## crystalline W₃MoC₄ gate electrode on Al₂O₃, with 7 O/nm² at the interface
r²SCAN with HSE06 band edges results
remark: a learned potential made the glass; doubtful
Φ_Bp: 3.647 eV

## I-42d AgAlTe2(101) on I-42d AgInSe2(101), fit 2
HSE06 results
remark: not checked against measurements
valence band offset (AgAlTe₂ relative to AgInSe₂): 0.46 eV
conduction band offset (AgAlTe₂ relative to AgInSe₂): 1.53 eV

## BaNb₇O₉(001) (P4/mmm) on top of Sb₂Se₃(100) (Pnma)
r²SCAN+rVV10 results
remark: this method failed a lab check: work of separation
work of separation per unit area: 0.68 J/m²

## CdS(100) (F-43m)/GaAs(100) (F-43m) heterostructure, fit 2
HSE06 results
valence band offset (CdS relative to GaAs): -1.17 eV

## Pm-3m SrTiO3(100) on Fm-3m LaN(100)
r²SCAN+rVV10 results
work of separation per unit area: 3.33 J/m²
minimum interfacial distance: 2.04 Å
dipole potential step across the interface: 2.25 eV

## Sb contact to α-Ga₂O₃(0001)
r²SCAN results
interfacial energy: 1.19 J/m²

## ScPt3 on InP(001)
r²SCAN results
interfacial energy: 0.51 J/m²

## Cr in Pt at 900 K
r²SCAN results
ΔG_seg at grain boundaries: 0.123 eV
most negative segregation energy: -0.097 eV
excess volume per solute atom: -1.821 Å³

## P4/nmm HfSiS(001) on I4/mmm Na3PaF8(001)
r²SCAN+rVV10 with HSE06 band edges results
remark: this method failed a lab check: a barrier's change between two metals on one substrate
Φ_Bn: 3.21 eV
Φ_Bp: 3.09 eV

## BaBiO₃(10-1) (C2/m)/Cu₃TaTe₄(110) (P-43m) heterostructure
r²SCAN+rVV10 with HSE06 band edges results
valence band offset (BaBiO₃ relative to Cu₃TaTe₄): 0.67 eV
conduction band offset (BaBiO₃ relative to Cu₃TaTe₄): -0.38 eV

## YZn₃ contact to diamond(100)
r²SCAN with HSE06 band edges results
remark: this method failed its lab check
Φ_Bn: 4.46 eV
Φ_Bp: 0.84 eV

## Zr₀.₉La₀.₁O₁.₉₅/4H-SiC
r²SCAN with hybrid band edges results
remark: a learned potential made the glass; this method failed a lab check: barrier for electrons
conduction band offset (Zr₀.₉La₀.₁O₁.₉₅ relative to 4H-SiC): 0.272 eV